DFT results

compound  symmetry  system  theory  remark  ΔE_f [eV]  experiment
AlInO3  No. 161  neutral indium-site vacancy, 40-atom cell, from the pure elements  MACE-MPA-0 (machine-learned potential)  -  6.70  -
HfBaO2S  No. 99  neutral hafnium self-interstitial, 30-atom cell, from the pure elements  SevenNet-l3i5 (machine-learned potential)  -  3.47  -
cubic tin monophosphide  -  neutral hydrogen at an interstitial site, 32-atom cell, from the pure elements  SevenNet-0 (machine-learned potential)  -  0.91  -
Au2Na  Fd-3m  neutral Na-on-Au antisite, 24-atom cell, Na-rich  r²SCAN  -  -0.21  -
Ti2ZrHfO8  No. 21  neutral titanium-site vacancy, 36-atom cell, from the pure elements  SevenNet-l3i5 (machine-learned potential)  -  12.03  -
alpha-silicon nitride  -  neutral silicon self-interstitial, 28-atom cell, N-rich  AM05  doubtful: it includes the strain energy of another functional's geometry  8.12  -
Ni (nickel)  No. 225  neutral vacancy, 27-atom cell, from the pure elements  SevenNet-0 (machine-learned potential)  -  1.36  Ni (fcc, Fm-3m): vacancy formation energy 1.7 eV
Pt3TeSSe4  Cm  neutral Te-on-Pt antisite (next to 2 S and 4 Se), 27-atom cell, from the pure elements  DFT-LDA  doubtful: it includes the strain energy of another functional's geometry  1.15  -
YLaH6O6  No. 174  neutral hydrogen-site vacancy (site 2 of 2), 28-atom cell, from the pure elements  GGA-PBEsol  -  2.92  -
Al2GaIn3P6  No. 115  neutral aluminum self-interstitial, 24-atom cell, from the pure elements  BLYP  doubtful: it includes the strain energy of another functional's geometry  3.56  -
rock-salt ScN  Fm-3m  neutral Sc vacancy, 32-atom cell, Sc-rich  GGA-PBE  -  9.15  -
A15 V3Ge  No. 223  neutral germanium antisite on the vanadium site, 32-atom cell, V-rich  PET-MAD-S 1.6 (machine-learned potential)  -  2.26  -
FeLaSi  No. 129  neutral iron-site vacancy, 24-atom cell, from the pure elements  DFT-LDA  doubtful: it includes the strain energy of another functional's geometry  1.74  -
ordered Zr0.4Ti0.6N  No. 166  neutral hydrogen at an interstitial site, 40-atom cell, from the pure elements  PET-OMat-S (machine-learned potential)  -  1.67  -
Ni6Pd3Fe2Mn  No. 6  neutral nickel-site vacancy (next to 2 Fe, 2 Mn, 4 Ni and 4 Pd), 24-atom cell, from the pure elements  SevenNet-l3i5 (machine-learned potential)  -  0.86  -
NbHfC2  No. 123  neutral carbon-site vacancy (next to 4 Hf and 2 Nb), 32-atom cell, from the pure elements  r²SCAN  -  1.40  -
MnTe (manganese(II) telluride)  No. 164  neutral tellurium self-interstitial, 36-atom cell, Mn-rich  MACE-MPA-0 (machine-learned potential)  -  2.68  -
WMoO6  Pm  neutral O vacancy (site 6 of 6), 32-atom cell, from the pure elements  DFT-LDA  doubtful: it includes the strain energy of another functional's geometry  3.83  -
Cd2MgPAs  No. 156  neutral magnesium-site vacancy, 30-atom cell, from the pure elements  PET-OMat-S (machine-learned potential)  -  1.75  -
MoNb2Si6  No. 21  neutral niobium-site vacancy, 36-atom cell, from the pure elements  r²SCAN  -  3.73  -
ordered Ga0.5Al0.5P  No. 160  neutral gallium antisite on the phosphorus site (next to 1 Al and 3 Ga), 28-atom cell, from the pure elements  GGA-PBEsol  -  2.98  -
fluorite-type PtAl2  Fm-3m  neutral Pt vacancy, 48-atom cell, Al-rich  MACE-MPA-0 (machine-learned potential)  -  0.84  -
BiSb3Te6  -  neutral tellurium-site vacancy (site 6 of 6) in a sheet, 20-atom cell, from the pure elements  SCAN  doubtful: it includes the strain energy of another functional's geometry  1.32  -
PbBr2 (lead(II) bromide)  No. 156  neutral bromine antisite on the lead site (site 2 of 3), 36-atom cell, Br-rich  DFT-LDA  doubtful: it includes the strain energy of another functional's geometry  -0.33  -
ordered Si0.5Ge2.5N4  No. 9  neutral silicon antisite on the germanium site (site 1 of 5), 28-atom cell, from the pure elements  GGA-PBE  doubtful: it includes the strain energy of another functional's geometry  -2.58  -
ordered Cd0.5Zn0.5O  No. 156  neutral oxygen-site vacancy (next to 1 Cd and 3 Zn), 36-atom cell, from the pure elements  GGA-PBE  -  3.04  -
AlNb2C MAX phase  No. 194  neutral carbon-site vacancy, 32-atom cell, from the pure elements  SevenNet-l3i5 (machine-learned potential)  -  2.03  -
ordered Mg0.5Zn0.5O  No. 123  neutral oxygen-site vacancy (next to 4 Mg and 2 Zn), 32-atom cell, from the pure elements  MACE-MPA-0 (machine-learned potential)  -  6.14  -
SiC4  No. 160  neutral carbon-site vacancy (site 1 of 8), 40-atom cell, Si-rich  PET-OMat-S (machine-learned potential)  -  3.99  -
ordered Ge0.625Si0.375  No. 156  neutral hydrogen at an interstitial site, 32-atom cell, Ge-rich  GGA-PBEsol  -  1.34  -
GeIn2Te4  -  neutral germanium-site vacancy in a sheet, 28-atom cell, from the pure elements  GGA-PBEsol  -  0.98  -
InAlSbBi  No. 160  neutral aluminum antisite on the antimony site, 28-atom cell, from the pure elements  GGA-PBE  -  1.81  -